Pca2₁ Hf0.5Zr0.5O2 with 6.25% Er on cation sites, compensated by vacancies on 1.56% of O sites, ε_biax = +2%, (001) film, one Hf15Zr15Er2O63 SQS, monodomain, axes: 1 long, 3 along P (P = 0 in fluorite) by r2SCAN+rVV10 (remark: not checked against measurements) => stress-form piezoelectric constant (e33) -1.97 C m⁻², stress-form piezoelectric constant (e31) -2.58 C m⁻², stress-form piezoelectric constant (e32) -1.84 C m⁻², stress-form piezoelectric constant (e15) -0.48 C m⁻², stress-form piezoelectric constant (e24) 0.47 C m⁻²